Computed values

According to hybrid DFT (HSE06), Li substituting for Cu in Ag3Cu2 (space group I4/mmm) (1 in 10) (remark: doubtful) has a N(E) within ~0.4 eV of EF of 0.202 states/eV per atom.
According to MS-B86bl, a neutral V_Ir center in Ir2ZnGa (space group Fm-3m) (32-atom cell) has a N(E) within ~0.4 eV of EF of 0.351 states/eV per atom.
According to rSCAN, an In_Mg center (site 2 of 3) in Mg7Sb (space group P-6m2) (1 in 42) has a N(E) within ~0.4 eV of EF of 0.347 states/eV per atom.
According to OFR2, a neutral H interstitial in NbTi2C3 (space group P-3m1) (24-atom cell) has a N(E) within ~0.4 eV of EF of 0.270 states/eV per atom.
According to DFT (r2SCAN), a neutral Zn_Co center in RhCoZnAl (space group F-43m) (32-atom cell) has a N(E) within ~0.4 eV of EF of 0.359 states/eV per atom.
At the rev-vdW-DF2 level, ordered HfS0.5Te1.5 (space group C2/m) shows a N(E) within ~0.4 eV of EF of 0.230 states/eV per atom.
At the DFT (PBEsol) level, Ti5Ga2N3 (space group R-3m) shows a N(E) within ~0.4 eV of EF of 0.455 states/eV per atom.
According to DFT (r2SCAN), a Be_Pt center in Pt3In2 (space group P6_3/mmc) (1 in 24) has a N(E) within ~0.4 eV of EF of 0.235 states/eV per atom.
According to DFT (PBEsol), a Ge_Al center in Zr5AlPb2 (space group C2/c) (1 in 4) has a N(E) within ~0.4 eV of EF of 0.915 states/eV per atom.
According to BEEF-vdW, a neutral Cr vacancy in Hf2ZrCr2N5 (space group R-3m) (40-atom cell) (remark: doubtful) has a N(E) within ~0.4 eV of EF of 0.287 states/eV per atom, a spin polarisation near the Fermi level of -1.18 %, a M_tot per cell of 12.94 Bohr magnetons and a maximum local spin moment of 2.400 Bohr magnetons.
At the hybrid DFT (HSE06) level, a neutral S-on-P antisite in Cu3PS4 (space group P-43m) (32-atom cell) shows a N(E) within ~0.4 eV of EF of 0.160 states/eV per atom.
At the hybrid DFT (HSE06) level, an Al_In center in CaLa2InO (space group P2/m) (1 in 6) shows a N(E) within ~0.4 eV of EF of 0.418 states/eV per atom.
According to DFT (r2SCAN), a Si_Ga center in HfGaAl (space group P4/nmm) (1 in 8) has a N(E) within ~0.4 eV of EF of 0.380 states/eV per atom.
At the OFR2 level, a neutral Mg-on-Ir antisite in MgIrO4 (space group P21/c) (24-atom cell) shows a N(E) within ~0.4 eV of EF of 0.645 states/eV per atom.
According to revTPSS, a Hf_Ta center in C15 TaV2 (space group Fd-3m) (1 in 8) has a N(E) within ~0.4 eV of EF of 1.442 states/eV per atom.
According to hybrid DFT (HSE06), Zr6FeCo5 (space group Cmmm) has a N(E) within ~0.4 eV of EF of 0.395 states/eV per atom, a spin polarisation near the Fermi level of 38.99 % and a maximum local spin moment of 2.061 Bohr magnetons.
At the DFT (r2SCAN) level, a neutral Va_N center (next to 3 Ti, 2 V and 1 Zr) in ZrTi4VN6 (space group P1) (36-atom cell) shows a N(E) within ~0.4 eV of EF of 0.438 states/eV per atom.
According to DFT (r2SCAN), a neutral V_Ti center in Ti2MnFe (space group Fm-3m) (32-atom cell) (remark: doubtful) has a N(E) within ~0.4 eV of EF of 0.677 states/eV per atom, a spin polarisation near the Fermi level of -14.29 %, a M_tot per cell of 16.53 Bohr magnetons and a maximum local spin moment of 3.209 Bohr magnetons.
At the DFT (PBEsol) level, a neutral Te_In center (site 2 of 2) in ordered In0.6Ga0.4Te (space group C2/m) (30-atom cell) shows a N(E) within ~0.4 eV of EF of 0.427 states/eV per atom.
At the HISS level, Sc4NiCu3 (space group P4/mmm) shows a N(E) within ~0.4 eV of EF of 0.540 states/eV per atom.
At the r2SCAN+SOC level, a neutral Ga-on-Zn antisite in LaZnGa3 (space group I4mm) (25-atom cell) shows a N(E) within ~0.4 eV of EF of 0.254 states/eV per atom.
At the SOGGA11 level, Co3IrPt4Si4 (space group I-42m) shows a N(E) within ~0.4 eV of EF of 0.840 states/eV per atom and a mixing energy relative to CoPtSi and IrPtSi in the P4/nmm structure of -1.021 meV/atom.
At the r2SCAN+D3(BJ) level, ordered W0.25Mo0.75P1.5As0.5 (space group Cm) shows a N(E) within ~0.4 eV of EF of 0.173 states/eV per atom.
At the DFT (PBEsol) level, a neutral Rh_Pd center in RuRh6Pd (space group P4/mmm) (32-atom cell) shows a N(E) within ~0.4 eV of EF of 1.225 states/eV per atom.